Calculated properties

We ran r2SCAN+rVV10 on the reaction ZnEt2 → ZnEt* + Et* (dissociative adsorption) on bare TiN(100) surface (1.16 nm² surface cell) and found that its R(Zn-C) in the transition-state geometry, bond broken is 2.68 Å and its lower-bound estimate of the transition structure's imaginary frequency is 34 cm^-1. When the reaction ZnEt2 → ZnEt* + Et* (dissociative adsorption) on pristine Mo(110) surface (1.12 nm² surface cell) is calculated with r2SCAN+rVV10 (remark: the saddle may be that of another motion), the R(Zn-C) in the transition-state geometry, bond broken is 2.32 Å and the lower-bound estimate of the transition structure's imaginary frequency is 44 cm^-1.